Computed values

Calculations on chlorine interstitial at the 60-degree dislocation with a 1/2⟨110⟩ Burgers vector in Cu (Fm3̄m) (b = 1/2⟨110⟩, line direction ⟨110⟩, slip plane (111), defect spacing of 7.6 Å along the line) with DFT (PBEsol) yield a distance from Cl to its nearest atom (in the bulk) of 2.1 Å and a Löwdin charge of Cl (in the bulk) of -0.30 e.